First-principles data

compound  space group  system  theory  remark  result
Cs<sub>2</sub>NaAuF<sub>6</sub>  #139  chlorine substituting for fluorine (6-fold site), 1 out of 18  DD-RSH-CAM  doubtful  theoretical width of the largest electronic gap close to E<sub>F</sub> 6.178 eV
In2Al2P3As  R3m  Si substituting for As (next to 3 Al and 1 In), 1 in 6  HSE06  -  theoretical width of the largest electronic gap close to E<sub>F</sub> 1.601 eV; theoretical energy gap between occupied and unoccupied states 0.000 eV
CsK<sub>2</sub>RhO<sub>2</sub>  #139  neutral potassium-on-cesium antisite, supercell of 30 atoms  HISS  -  theoretical width of the largest electronic gap close to E<sub>F</sub> 2.969 eV; theoretical energy gap between occupied and unoccupied states 2.969 eV; net μ<sub>spin</sub> per cell 10 μB; maximum local spin moment 1.318 μB
Mg<sub>3</sub>MnN<sub>3</sub>  #147  -  HSE06  -  theoretical width of the largest electronic gap close to E<sub>F</sub> 1.817 eV; theoretical energy gap between occupied and unoccupied states 1.817 eV; maximum local spin moment 1.808 μB
Cs<sub>2</sub>Al<sub>2</sub>As<sub>2</sub>O<sub>9</sub>  #2  silicon substituting for arsenic, 1 out of 4  HSE06  -  theoretical width of the largest electronic gap close to E<sub>F</sub> 3.298 eV; theoretical energy gap between occupied and unoccupied states 2.648 eV; net μ<sub>spin</sub> per cell 1 μB; maximum local spin moment 0.713 μB
Te4O9  R-3  Au substituting for Te (6-fold site), 1 in 8  DD-RSH-CAM  -  theoretical width of the largest electronic gap close to E<sub>F</sub> 2.343 eV; theoretical energy gap between occupied and unoccupied states 0.000 eV; net μ<sub>spin</sub> per cell 1 μB; maximum local spin moment 0.091 μB
RbCu<sub>2</sub>I<sub>3</sub>  #62  -  DD-RSH-CAM+SOC  -  theoretical width of the largest electronic gap close to E<sub>F</sub> 4.506 eV; theoretical energy gap between occupied and unoccupied states 4.506 eV
Ag<sub>3</sub>NO<sub>3</sub>Se  #161  tin substituting for selenium, 1 out of 4  HSE06  -  theoretical width of the largest electronic gap close to E<sub>F</sub> 0.892 eV; theoretical energy gap between occupied and unoccupied states 0.323 eV; net μ<sub>spin</sub> per cell 2 μB; maximum local spin moment 0.312 μB